{"formula": "bixbyite yttrium oxide", "case": "Zr–vacancy defect pair (Zr_Y–V_O), q = -1, 6-fold coordinated Y site, host Y–O bond lengths 2.25–2.33 Å", "xc": "r²SCAN", "remark": "the ground state's spin is unsure; the vacancy's electrons may be shared out unevenly", "net Bader charge of one oxygen atom located 3.1 Å from the centre of the defect [e]": -1.44, "net Bader charge of one yttrium atom located 3.2 Å from the centre of the defect [e]": 1.63, "net Bader charge of one oxygen atom located 3.4 Å from the centre of the defect [e]": -1.48, "net Bader charge of one yttrium atom located 3.5 Å from the centre of the defect [e]": 2.19, "net Bader charge of one oxygen atom located 3.6 Å from the centre of the defect [e]": -1.49, "net Bader charge of one oxygen atom located 3.7 Å from the centre of the defect [e]": -1.48}